We ran r2SCAN+rVV10 on the (001) surface of CrO3 [Pnma] (no spin) and found that its surface energy γ is 0.2 J/m2.
We ran DFT (r2SCAN) on the Zn$_{3}$Zr$_{3}$N (110) surface [Fd$\bar{3}$m] and found that its surface energy γ is 1.9 J/m2.
When the Be$_{2}$Hf$_{3}$C$_{4}$ (001) surface [C2/c] is calculated with DFT (r2SCAN), the surface energy γ is 2.0 J/m2.
When the (0001) surface of Li2Ag4Te3 [P-3m1] is calculated with r2SCAN+D4, the surface energy γ is 0.2 J/m2.
We ran DFT (r2SCAN) on the Ni$_{7}$Fe$_{3}$Gd$_{2}$ (02$\bar{2}$1) surface [R3m] and found that its surface energy γ is 1.8 J/m2.
We ran r2SCAN+rVV10 on the PdKRbP$_{2}$ (150) surface [Cmcm] (remark: may be polar) and found that its surface energy γ is 0.5 J/m2.
When the In$_{2}$MgGeN$_{4}$ (103) surface [I$\bar{4}$] is calculated with r2SCAN+rVV10 (remark: may be polar), the surface energy γ is 2.5 J/m2.
When the (100) surface plane of arsenious sulfide (As$_{2}$S$_{3}$) [C2] is calculated with r2SCAN+rVV10, the surface energy γ is 0.1 J/m2.